First-principles data

a pair of neutral B and Si atoms in vacuum (most stable electronic state found, E = 0 for the dissociated atoms) was studied in scalar-relativistic LDA (remark: not checked against measurements), where its interaction energy (0.7 Å apart) equals 76.12 eV, its interaction energy (0.8 Å apart) equals 49.31 eV, its interaction energy (0.9 Å apart) equals 32.75 eV, its interaction energy (1 Å apart) equals 21.44 eV, its interaction energy (1.1 Å apart) equals 13.32 eV and its interaction energy (1.2 Å apart) equals 7.544 eV.

Within RPBE + dilute-defect thermodynamics, Vac_{Cu} in Cu2Al3 (P-3m1, No. 164) (remark: the same calculation in r2SCAN missed its lab check on diffusion in compounds) is found to have an effective (Arrhenius) formation energy at 300 °C (stoichiometric crystal) of 0.17 eV, an effective (Arrhenius) formation energy at 300 °C (0.2 at.% excess Al) of 0.16 eV and an effective (Arrhenius) formation energy at 300 °C (0.2 at.% excess Cu) of 0.18 eV.

Within r²SCAN-D4//ωB97X-D3(BJ), gaseous MoO(NMe2)⁻ (triplet, anion of: (dimethylamido)oxomolybdenum) is found to have an electronic energy of the quintet relative to the triplet of 0.03 eV.

Within r²SCAN+rVV10, polar orthorhombic (Pca21) ZrO2 with Al on 12.5% of the cation sites, Si on 6.25% of the cation sites and compensating vacancies on 3.12% of the O sites (stress-free, one quasi-random Zr26Al4Si2O62 cell) (remark: the polar phase is strongly distorted) is found to have a mean Bader charge of Al of 2.60 e, a mean Bader charge of Zr of 2.68 e, a mean Bader charge of Si of 3.30 e and a mean Bader charge of O of -1.40 e.

Within a mean-field microkinetic model on RPBE//rev-vdW-DF2 (worse than guessing on published processes), Mo thermal ALD on Mo(110) (precursor: Mo(C5H5)2H2, reactant: HCOOH) (doses: 10 Pa for 2 s then 100 Pa for 10 s, with 5 s purges) (remark: this model missed its lab check; the model has no sink for the precursor's carbon, so any that stays limits growth; saturation is unsure, as dense layers rebuild the surface; no growth of Mo, with solid C favoured; that may be false, as this functional puts deposition too far uphill) is found to have a net Mo growth per cycle (100 °C) of 0.00 atoms/nm², a net Mo growth per cycle (200 °C) of 0.00 atoms/nm², a net Mo growth per cycle (300 °C) of 0.00 atoms/nm² and a net Mo growth per cycle (400 °C) of 0.13 atoms/nm².

Within rev-vdW-DF2, Nb3Cl8 (P-3m1, No. 164) (remark: open d shells are described poorly without a U) is found to have a highest phonon frequency, without LO-TO splitting of 396 cm-1, a zero-point energy of 0.040 eV/atom and a vibrational entropy at 298 K per mole of formula units of 312.0 J/(mol K).

The reaction Ni* + 2 Cl* + 2 PF3(g) → Ni vacancy + NiCl2(PF3)2(g) at a top Ni atom (originally bonded to 5 Cl) on NiCl2 (10-14) (1.44 nm² slab cell) was studied in r²SCAN+rVV10 (remark: not checked against measurements), where its overall reaction energy per atom removed equals 1.45 eV.

Within RPBE, a single adatom of Cu on Ru(0001) with one quarter of its top-layer sites taken by Bi (remark: the same calculation in r2SCAN+rVV10 missed its lab check on metal adatoms; the clean slab's structure differs between functionals; the added element's arrangement is assumed) is found to have an adsorption energy from the free atom (negative if bound) of -2.438 eV.

An H atom (neighbours In at 1.88 Å (which has 5 O), Ga at 1.95 Å (4 O); nearest O at 2.49 and 2.55 Å) at interstitial H (charge -1; as H on metal; nearest metals In at 1.9 Å, Ga at 2.0 Å, Zn at 2.6 Å, Ga at 3.1 Å and Zn at 3.4 Å) in amorphous InGaZnO4 was studied in DFT-r2SCAN (remark: such values missed their lab check, which had only other elements; a learned potential made the glass; usually not the lowest form at this charge), where its quadrupole coupling C_Q of ²H equals 0.034 MHz and its field-gradient asymmetry η equals 0.74.

the ionizing electron–Ir(CO)2 collision producing Ir(CO) + CO⁺ + 2e in the gas phase was studied in r²SCAN-D4//ωB97X-D3(BJ) (remark: not checked against measurements), where its thermochemical threshold energy at 0 K equals 16.09 eV.

An O atom (bonded to 2 Zn at 2.03 to 2.08 Å and 2 In at 2.11 to 2.14 Å; 7.0 Å into the amorphous InGaZnO4 from the interface) in a stack of amorphous Al2O3 on amorphous InGaZnO4 was studied in HSE06 ΔSCF (remark: atoms' shifts narrowly missed their lab check; one small model of the interface), where its core-level O 1s binding-energy shift (relative to the mean line inside the amorphous InGaZnO4) equals -0.35 eV.

the gas-phase dissociative ionization e⁻ + ZnEt(OH) → Zn(OH)⁺ + C2H5 + 2 e⁻ was studied in B2GP-PLYP-D3(BJ)//ωB97X-D3(BJ) (remark: not checked against measurements), where its thermochemical threshold energy at 0 K equals 11.58 eV.

Within r²SCAN+rVV10, SrTiO3 perovskite ((001) film at +3% biaxial strain, space group Ima2, pseudocubic axes a ≤ b) (remark: not checked against measurements; omits the quantum motion that keeps real SrTiO3 non-polar) is found to have a mean polar displacement of Ti along a of 0.143 Å, a mean polar displacement of Ti along b of 0.143 Å and a mean polar displacement of Ti along c of 0.000 Å.

individual W atom on a free-standing 1H-WS2 monolayer in which O occupies one S site of the upper S plane was studied in rev-vdW-DF2 on r²SCAN+rVV10 geometries (remark: not checked against measurements; a trap on the path costs more to leave; from below, a trap on the path costs more to leave; assumes that the spin changes freely), where its barrier to pass through the sheet from where it lands (from above) equals 2.23 eV and its barrier to pass through the sheet from where it lands (from below) equals 1.65 eV.

Within r²SCAN+rVV10//rev-vdW-DF2, the H-transfer step from adsorbed CH3CH2CHC to the W(110) surface, CH3CH2CHC* → CH3CHCHC* + H* (remark: the same calculation in rev-vdW-DF2 missed its lab check) is found to have an activation barrier from the adsorbed reactant of 0.30 eV.

the aqueous cleavage of the Ge-Ge bond of Ge(GeH3)(OH)2-GeH3 (a cluster model of germanium) by water (helped by ethylenediamine) (associative pathway, 3 additional explicit waters, etchant concentration 1 mol/L) was studied in LC-ωPBE-D3(BJ)/SMD//B3LYP-D4 (remark: this method missed its lab check; the change with temperature is unreliable; ωB97M-V's barriers for Ge and SiGe are far above those from measured etch rates), where its log10 of the Eyring rate per bond in s⁻¹ (80 °C, 1 mol/L of etchant) equals -2.9.

W(NtBu)2(NMe2)2 adsorbed on hydroxylated α-Al2O3(0001), with 15.3 bridging OH per nm² (coverage 0.73 per nm², intact) was studied in r²SCAN+rVV10 (remark: not checked against measurements), where its adsorption energy (negative if bound) equals -1.08 eV.

Within r²SCAN + Boltzmann transport with a constant mean free path, SnMo6S8 (R-3, No. 148) (relaxed using the r2SCAN functional) (remark: this method missed its lab check; the mean Hall coefficient's sign depends on the scattering that is assumed; the bands' parts of the mean Hall coefficient nearly cancel, so unequal scattering could change even its sign) is found to have an ordinary weak-field Hall coefficient at 295 K (negative if electron-like) (field along a) of 0.058 ×10⁻¹⁰ m³/C, an ordinary weak-field Hall coefficient at 295 K (negative if electron-like) (field along c) of 3.29 ×10⁻¹⁰ m³/C and an ordinary weak-field Hall coefficient at 295 K (negative if electron-like) (averaged over directions) of 1.13 ×10⁻¹⁰ m³/C.

single Au atom on S-deficient freestanding monolayer 1T-HfS2, one S atom removed from the top surface (in its adsorbed configuration, reached from the upper face) was studied in r²SCAN+rVV10 (remark: the spin state depends on the k-mesh), where its Hirshfeld moment of Au equals 0.01 μB and its net spin moment equals 1 μB.

two-layer HfSe2 with antiparallel alignment and atomic planes ordered AbC AcB from bottom to top (under -2% biaxial strain, stacking listed bottom to top, anions in uppercase) was studied in DFT (LDA) (remark: not checked against measurements; rough, as the gap is nearly or fully closed), where its valence band maximum relative to the vacuum above equals -5.282 eV and its conduction band minimum relative to the vacuum above equals -5.342 eV.

free-standing pristine hexagonal bilayer SiO2 (in a periodic sheet of 84 atoms) was studied in HSE06-D3(BJ) on r²SCAN+rVV10 geometries, where its calculated gap between the filled and empty levels at Γ equals 7.34 eV.

Within r²SCAN+rVV10, wurtzite-type GaN with calcium substituted on 8.33% and zirconium on 8.33% of the cation sites ((0001) film, in-plane biaxial strain +2%, a single quasi-random Ga40Ca4Zr4N48 configuration) (remark: not checked against measurements) is found to have a static permittivity perpendicular to c (at fixed strain) of 11.21 and a static permittivity along c (at fixed strain) of 13.19.

Within r²SCAN+rVV10, wurtzite Al0.75Sc0.25N with Si on 6.25% of the cation sites and compensating vacancies on 2.08% of the cation sites ((0001) film at +3% biaxial strain, one quasi-random Al32Sc12Si3N48 cell) is found to have an effective coordination number of N of 3.6 and a mean bond length of N of 1.935 Å.

rutile TiO2 with 2 Ga for Ti and 1 O vacancy in 16 formula units (lowest arrangement found, stress-free, space group Cm, the ideal rutile cell's axes a ≤ b) was studied in DFT (LDA) (remark: the same calculation in r2SCAN+rVV10 missed its lab check; functionals disagree on how polar it is; the cell is polar, so this may be a frozen ferroelectric's response; undoped rutile TiO2 comes out much too soft), where its soft-mode frequency along a equals 70 cm-1, its soft-mode frequency along b equals 70 cm-1, its soft-mode frequency along c equals 61 cm-1, its soft-mode share of the ionic permittivity along a equals 0.35, its soft-mode share of the ionic permittivity along b equals 0.35 and its soft-mode share of the ionic permittivity along c equals 0.58.